Simulation summary

At the r2SCAN level, monoclinic HfO2 in #12 (remark: doubtful) shows a formation energy of -3.85 eV/atom. Experimentally, HfO2 (phase not stated) has a formation enthalpy of -1094 kJ/mol. According to rev-vdW-DF2, SnIn2Te4 in R-3m has a formation energy of -0.26 eV/atom. According to PBEsol, tetragonal Cu2AgN in #123 has a formation energy of 0.35 eV/atom. At the PBEsol level, tetragonal Co11Ti5 in #99 shows a formation energy of -0.25 eV/atom. According to PBE, trigonal SnMgAu2Y2 in #156 has a formation energy of -0.69 eV/atom. At the PBEsol level, trigonal NiCoFe2 in #156 shows a formation energy of 0.09 eV/atom. According to PBEsol, trigonal Sn3Cu5Pd4 in #156 has a formation energy of -0.27 eV/atom. According to PBE, PdNiGe in P4/nmm has a formation energy of -0.45 eV/atom. At the LDA level, trigonal ordered In0.5Al0.5Sb in #156 shows a formation energy of -0.11 eV/atom. At the r²SCAN+rVV10 level, Bi2InSbS6 in R3m (remark: doubtful: it includes the strain energy of another functional's geometry) shows a formation energy of -0.50 eV/atom. According to PBEsol, CaPdCdGa2 in P4/nmm has a formation energy of -0.55 eV/atom. At the MACE-MPA-0 (machine-learned potential) level, tetragonal HfZrBa2O6 in #123 shows a formation energy of -3.45 eV/atom.